Computed values

formula, space group, case, functional, remark, result
potassium barium mercury antimonide KBaHgSb, "F-43m, #216", "(110) slab, 5.8 Å thick film", N12-SX, -, computed E_gap 1.43 eV
Ti-Cu-Al compound TiCuAl, "P-6m2, #187", "(11-20) slab, 4.2 Å thick film", HSE, -, computed E_gap 0.00 eV
Ir2NiGe4, C2/m, "(001) surface, 11.1 Å film", GGA-PBEsol, -, DOS within ~0.2 eV of E_F 0.514 states/eV per atom
Sr2Ir3AuGa4, C222, "Al substituting for Ga (site 1 of 3), 1 in 12", BEEF-vdW, doubtful: it includes the strain energy of another functional's geometry, substitution energy E_sub -0.36 eV
barium strontium bromide Ba2SrBr6, "P31m, #157", "neutral strontium self-interstitial (Sr_i), 27 atoms per supercell, pure elements as reference", r²SCAN, doubtful, formation energy 2.38 eV
Ti2CF2, -, "neutral C vacancy in a sheet, 45-atom cell, from the pure elements", r2SCAN+D3(BJ)-ATM, -, formation energy 3.36 eV
ScAl2, P6/mmm, "(11-20) surface, 8.9 Å film", WC, doubtful: it includes the strain energy of another functional's geometry, surface energy γ 1.38 J/m^2
zirconium platinum selenide Zr2Pt3Se10, "P-3m1, #164", "neutral zirconium vacancy (V_Zr), 45 atoms per supercell, pure elements as reference", rVV10, -, formation energy 6.14 eV
NiPd7Al8, R3, -, GGA-PBEsol, -, E_f -0.89 eV atom⁻¹
Hf2Nb2CN3, P4/mmm, "neutral Nb-on-Hf antisite (next to 2 C and 4 N), 32-atom cell", r2SCAN+SOC, -, DOS within ~0.4 eV of E_F 0.382 states/eV per atom
Y-Ru-Al-Sn compound Y3RuAl3Sn2, "P-62m, #189", "(10-10) slab, 18.6 Å thick film", r²SCAN, -, electron work function 3.35 eV
titanium palladium germanide Ti2PdGe2, "P4/mbm, #127", -, r²SCAN, -, density 7.343 g/cc; average nearest-neighbour interatomic distance 2.521 Å; lattice parameter a 6.447 Å; c 3.780 Å; mean interatomic distance between germanium and its 9 nearest neighbouring atoms 2.623 Å
hafnium zirconium nitride HfZrN2, "C2/m, #12", "(010) slab, 4.7 Å thick film", r²SCAN, -, surface energy γ 2.65 J/m^2
strontium zinc tantalum oxide Sr3ZnTa2O9, "P-3m1, #164", -, mBJ, -, computed E_gap 4.59 eV
Rh2CoAl, Fm-3m, -, r²SCAN, -, max. atomic spin moment m_s 2.188 μB
Zn3CuSn3SiP8, C2, -, GGA-PBEsol, -, E_f -0.16 eV atom⁻¹